DFT results

[HSE06 hybrid DFT] As1 Ge5 La8 in I-4, neutral lanthanum vacancy (site 2 of 2), 28-atom cell, from the pure elements (remark: doubtful: it includes the strain energy of another functional's geometry): formation energy = 2.94 eV
[PET-OMat-S (machine-learned potential)] Ge1 S2 Sc4 in P21/m, neutral scandium-on-germanium antisite defect, 28-atom cell, from the pure elements: formation energy = 3.62 eV
[TPSS] HfZr in P-6m2, neutral Hf vacancy, under +3% of biaxial strain in the (0001) plane, 36-atom cell, Hf-rich (remark: doubtful: it includes the strain energy of another functional's geometry): formation energy = 2.47 eV
[r2SCAN meta-GGA] Cu4 P2 Y1 in P42/mnm, neutral copper-on-yttrium antisite defect, 28-atom cell, from the pure elements: formation energy = 4.16 eV
[r2SCAN meta-GGA] Ca2 N3 Nb1 in Cmc21, neutral hydrogen in an interstitial position, 36-atom cell, from the pure elements: formation energy = 1.52 eV
[mBEEF] La4Cu4O4SSe3 in P4mm, neutral S interstitial, 32-atom cell, from the pure elements (remark: doubtful: it includes the strain energy of another functional's geometry): formation energy = 1.59 eV
[DFT (PBEsol)] Hf1 Mg1 O7 Ti2 in C2, neutral oxygen vacancy (site 2 of 4), 33-atom cell, from the pure elements: formation energy = 6.19 eV
[r2SCAN meta-GGA] ordered Sn0.5Ge0.2Si0.3 in Imm2, neutral germanium vacancy (site 2 of 2), 30-atom cell, from the pure elements: formation energy = 2.05 eV
[r2SCAN+SOC] Ag5 Pt4 in I4/mmm, neutral platinum-on-silver antisite defect (next to 6 Ag and 6 Pt), 27-atom cell, Ag-rich (remark: doubtful: it includes the strain energy of another functional's geometry): formation energy = 0.05 eV
[AM05] Ge1 V6 W1 in Amm2, neutral vanadium vacancy (site 1 of 4), 32-atom cell, from the pure elements (remark: doubtful: it includes the strain energy of another functional's geometry): formation energy = 2.93 eV
[r2SCAN meta-GGA] ordered Sc0.875Al0.125N in P2/m, neutral scandium vacancy (site 2 of 5), 32-atom cell, from the pure elements: formation energy = 10.33 eV
[DFT (PBEsol)] Ag4 Ge3 Sn1 Sr2 in P-4m2, neutral germanium-on-silver antisite defect (site 3 of 3), 30-atom cell, from the pure elements (remark: doubtful): formation energy = 0.08 eV
[DFT (PBEsol)] Ga9 In2 Mg1 in P4/mmm, neutral indium-on-gallium antisite defect (site 1 of 4), 24-atom cell, from the pure elements: formation energy = 0.26 eV
[DFT (PBEsol)] alpha-cristobalite GeO2 in P41212, neutral H interstitial, 24-atom cell, Ge-rich: formation energy = 1.23 eV
[DFT (PBEsol)] As1 Pd2 in Cc, neutral palladium-on-arsenic antisite defect (8-fold site), 36-atom cell, As-rich: formation energy = 2.32 eV
[HSE06+D3(BJ)] Hf4 S2 Se5 Te1 in Pm, neutral tellurium vacancy, 48-atom cell, from the pure elements (remark: doubtful: it includes the strain energy of another functional's geometry): formation energy = 3.36 eV
[vdW-DF3-opt2] Cu2 Hf1 Sn4 Zr1 in P4mm, neutral copper self-interstitial, 32-atom cell, from the pure elements (remark: doubtful: it includes the strain energy of another functional's geometry): formation energy = 1.01 eV
[WC] Al6PAs3Sb2 in Pm, neutral Sb vacancy (site 1 of 2), 24-atom cell, from the pure elements (remark: doubtful: it includes the strain energy of another functional's geometry): formation energy = 3.17 eV
[mBEEF] Al1 Lu2 O6 Sc1 in R3, neutral lutetium vacancy (site 1 of 2), 40-atom cell, from the pure elements (remark: doubtful: it includes the strain energy of another functional's geometry): formation energy = 13.91 eV
[PET-MAD-S 1.6 (machine-learned potential)] Ag1 Pd3 in Cmmm, neutral silver vacancy, 32-atom cell, Ag-rich: formation energy = 1.34 eV
[r2SCAN meta-GGA] B6 Nb1 Sc2 in P6/mmm, neutral boron vacancy, 27-atom cell, from the pure elements: formation energy = 3.77 eV
[HSE06 hybrid DFT] Ag1 In2 Sn1 Sr1 in I4mm, neutral tin-on-indium antisite defect, 25-atom cell, from the pure elements (remark: doubtful: it includes the strain energy of another functional's geometry): formation energy = 0.34 eV
[r2SCAN+D3(BJ)-ATM] Cs2 I4 Te1 in I4/mmm, neutral cesium vacancy, 28-atom cell, from the pure elements (remark: doubtful: it includes the strain energy of another functional's geometry): formation energy = 4.21 eV
[HSE06 hybrid DFT] Bi2 Na1 O6 Ru1 in R3, neutral ruthenium-on-bismuth antisite defect (site 1 of 2), 30-atom cell, from the pure elements (remark: doubtful: it includes the strain energy of another functional's geometry): formation energy = 1.12 eV
[SevenNet-l3i5 (machine-learned potential)] As2 Bi1 Sr5 in I4/mcm, neutral arsenic vacancy, 32-atom cell, from the pure elements: formation energy = 2.92 eV
[DFT (PBEsol)] In1 Pd2 Si1 Sr1 in P4/nmm, neutral palladium self-interstitial, 30-atom cell, from the pure elements: formation energy = 0.80 eV
[MACE-MPA-0 (machine-learned potential)] Cr5 Cu1 Se8 in I-4m2, neutral chromium vacancy (6-fold site), 28-atom cell, from the pure elements: formation energy = 2.30 eV
[SevenNet-0+D3(BJ) (machine-learned potential)] As2 Ga1 Li1 O7 in C2, neutral gallium self-interstitial, 33-atom cell, from the pure elements: formation energy = -0.14 eV
[optPBE-vdW] Mo1 O8 Sr4 V1 in Cmmm, neutral strontium vacancy (site 2 of 2), 28-atom cell, from the pure elements (remark: doubtful: it includes the strain energy of another functional's geometry): formation energy = 3.85 eV
[DFT-LDA] ordered Ga0.125Al0.875N in Fmm2, neutral aluminum vacancy (site 2 of 4), 48-atom cell, from the pure elements (remark: doubtful: it includes the strain energy of another functional's geometry): formation energy = 8.30 eV
[HSE06 hybrid DFT] TaW in P-1, neutral W vacancy (site 4 of 4), 32-atom cell, W-rich (remark: doubtful: it includes the strain energy of another functional's geometry): formation energy = 5.01 eV
[PET-MAD-S 1.6 (machine-learned potential)] C5 O1 Ti6 in C2/m, neutral titanium vacancy (site 2 of 2), 36-atom cell, from the pure elements: formation energy = 6.84 eV